RPBE//rev-vdW-DF2 run on Hf(NH3)Cl* → Hf(NH2)Cl* + H* on Hf/N-terminated HfN(100) (remark: this method puts whole depositions too far uphill) finished: ΔE of reaction with adsorbates at infinite separation = -1.61 eV
r2SCAN+rVV10//rev-vdW-DF2 run on reaction HfCpCl3* → HfCpCl2* + Cl* on Si-terminated HfSi(210) (axes b < c < a) (remark: this method puts whole depositions too far uphill) finished: ΔE of reaction with adsorbates at infinite separation = -0.36 eV
r2SCAN+rVV10 run on amorphous AlOF model, ligand transfer F* + AlH(CH3)2 → H* + AlF(CH3)2, which hands H to a top Al atom (originally bonded to 4 F and 2 O), in-plane supercell area: 1.39 nm2 (remark: not checked against measurements; one site of one small amorphous model; the ligand ends on another atom; the starting site has a lower form) finished: ΔE_r from the lowest-energy bound state found to the separated products = 2.33 eV
RPBE//rev-vdW-DF2 run on elementary step BH2OC(CH3)(CHC(CH3)(O))* → BHOC(CH3)(CHC(CH3)(O))* + H* over the Ir(211) slab (remark: not checked against measurements; a bond is so stretched that an adsorbate may be little more than its pieces; a lower, chelated state may have been missed) finished: ΔE of reaction with adsorbates at infinite separation = -0.52 eV
r2SCAN+rVV10 run on amorphous-phase Ta2O5, reaction Ta-O + HBr → Ta-Br + H-O of one molecule with one Ta-O bond, at one 1.9 Å bond selected for low transition-state and product energies, attacked Ta coordinated by 5 O, leaving O by 2 Ta, Ta–O–Ta angle 147° (remark: this method missed its lab check on reaction energies; a learned potential made the glass; other bonds change too; the search is unsure in glasses with a metal; the attacked bond doesn't fully break) finished: reaction energy ΔE referenced to the isolated molecule and the bare glass, negative if favorable = -0.42 eV
RPBE//rev-vdW-DF2 run on splitting of surface-bound SiH4 into adsorbed SiH3 and one hydrogen adatom on the silicon-terminated (10-12) face of TaSi2 precovered with 7.9 bromine atoms per square nanometer, periodic surface cell of 1.53 square nanometres (remark: not checked against measurements; the surface itself rearranges; it may split as it lands; an adsorbed state may be short-lived; the layer has a lower arrangement that the search missed; may include a further rebuilding of the surface) finished: ΔE of reaction with adsorbates at infinite separation = 1.15 eV
r2SCAN+rVV10//rev-vdW-DF2 run on CH2N* → CH2* + N* on Co/Si-terminated CoSi2(110) (remark: not checked against measurements) finished: ΔE of reaction with adsorbates at infinite separation = -0.45 eV
optB88-vdW//rev-vdW-DF2 run on CH3CCH* → CH3CC* + H* on Si/Ti-terminated Ti5Si3(0001) (remark: not checked against measurements; the program warned about an electronic state) finished: ΔE of reaction with adsorbates at infinite separation = -0.52 eV